First-principles data

formula  space group  case  functional  calculated electronic band gap [eV]  expt.
tetragonal RbCuTe  P4/nmm  (001) plane strained biaxially by +1%  r2SCAN+D3(BJ)  0.7  -
orthorhombic SbAlPAs  Pmm2  under an applied pressure of 1 GPa  PBE+rVV10L  0.0  -
trigonal Ga$_6$PAs$_5$  P3m1  (10$\bar{1}$0) plane strained biaxially by +2.4%  PBE0@PBE  1.5  -
wurtzite cadmium(II) selenide  -  (0001) plane strained biaxially by +1.6%  GGA-PBE  0.6  unstrained CdSe (P63mc): band gap 1.7 eV (300 K)
hexagonal trisodium antimonide  P6$_3$/mmc  in the Na$_3$Bi lattice  HSE06 hybrid DFT  0.9  Na3Sb (hexagonal, P63/mmc): band gap 1.1 eV (n-type photocathode)
tetragonal Rb$_2$PbSnF$_6$  P4/mmm  in the Cs$_2$PbSnF$_6$ lattice  optB88-vdW  2.3  -
hexagonal WMoCo$_6$  P$\bar{6}$m2  ε = +2% along [11$\bar{2}$0], all other strain components zero  GGA-PBE  0.0  -
hexagonal Mg$_2$Hf$_3$O$_8$  P6$_3$mc  -  PBE0  6.8  -
Sb2SSeTe  -  two-dimensional (2D) nanosheet  PBE+D3(BJ)  1.0  -
SiO2  I4/mmm  at 12 GPa  r2SCAN meta-GGA  6.0  SiO2 (phase not stated) at ambient pressure: band gap 8.8 eV
cubic Cd$_3$ZnS$_4$  P$\bar{4}$3m  in the Cd$_3$ZnSe$_4$ lattice  HSE06@PBE  1.9  -
SnSe$_2$ (stannic selenide)  -  two-dimensional crystal, isotropic in-plane strain of +3%  HSE06 hybrid DFT  1.6  -